First-principles data

| formula | space group | method | result |
|---|---|---|---|
| Mg2SiSe4 | Pnma, No. 62 | r2SCAN+rVV10 | heat of formation -1.08 eV/atom |
| CsFeO2 | I-42d | r2SCAN+U | calculated direct gap E_g^dir 3.72 eV |
| Fe2Ge | Pbcm, No. 57 | DFT (r2SCAN) | maximum atomic magnetic moment μ_max 2.50 μ_B; saturation magnetization 1.31 T |
| NaSnI3 | R3c, No. 161 | r2SCAN+rVV10 | calculated Kane energy at the minimum direct band gap 3.38 eV |